Calculated properties

formula, space group, system, method, remark, magnetic moment [μ_B/atom]
Cr2SrC2, #139, ε_biax = -0.5% in the (001) plane, r2SCAN+rVV10, -, 0.74
RhBaAsO6, #149, lattice parameters set to BaRhSbO6 values, optPBE-vdW, -, 0.22
CuSrCl4, #140, -, r²SCAN, not the ground state, 0.17
CuCs3F6, #2, -, PBEsol+U, -, 0.20
NiLiBr4, #82, -, SCAN+rVV10, not the ground state; doubtful: it relaxed to a cell whose proportions differ from the given one's by over 8%, 0.50
Cr2VTi3N6, #12, -, HSE12, -, 0.58
FeInB2O6, #148, -, PBEsol, not the ground state, 0.50
Au2Pt4MnMgN2, #139, lattice parameters set to MgMnNi4Au2N2 values, r²SCAN, -, 0.36